CsK2Br3 (P-3m1) by r²SCAN => hole conductivity effective mass (directional harmonic mean) 1.599 mₑ
monoclinic Cl4NaOSb (#12) by rVV10 => ρ_calc 3.149 g cm⁻³, ⟨d_NN⟩ 2.380 Å, lattice constant a 12.42 Å, lattice parameter b 3.910 Å, lattice constant c 6.938 Å, lattice parameter β (conventional cell) 108.8 deg
orthorhombic BrH4ILi2O2 (#25), uniaxial strain ε = -1% along [001] by evGW@r²SCAN => theoretical minimum direct band gap 7.266 eV
tetragonal Ag5Al (#123) by r²SCAN+rVV10 => density of states within about 0.2 eV of the Fermi energy 0.273 states/eV per atom
tetragonal CuPtW (#129) by AM05 => ΔE_f -0.2 eV/atom
rhombohedral ordered LiMg0.5Cd0.5N (#160) by PBEsol => hole conductivity effective mass (directional harmonic mean) 0.340 mₑ, arithmetic mean of the Voigt and Reuss shear moduli 56.22 GPa, aggregate Young's modulus Y (VRH) 141.8 GPa, stiffness matrix element C11 168.0 GPa, stiffness matrix element C12 44.94 GPa
rhombohedral C3GaNb2Ti (#160) by HSE06 (remark: doubtful: it includes the strain energy of another functional's geometry) => ΔE_f -0.1 eV/atom
tetragonal ordered HgSn0.5Ge0.5As2 (#82) by PET-MAD-S 1.6 (machine-learned potential) => V/N 27 Å^3/atom
trigonal ordered Ga0.25Al0.75N (#156), uniaxial strain ε = -1.2% along [0001] by HSE06+BSE => BSE refractive index at 589 nm 2.223
monoclinic Au2Pt (#12), uniaxial strain ε = -2.4% along [100] by EAM (force field) (remark: without LO-TO splitting) => top zone-centre optical mode 141 1/cm
rhombohedral SSnY2 (#166), using the Y2GeS cell parameters by PBEsol => density of states within about 0.2 eV of the Fermi energy 0.488 states/eV per atom, mean magnitude of the group velocity on the Fermi surface 3.648 10⁵ m/s
rhombohedral CdSnO3 (cadmium metastannate) (#161) by r²SCAN => hole conductivity effective mass (directional harmonic mean) 2.174 mₑ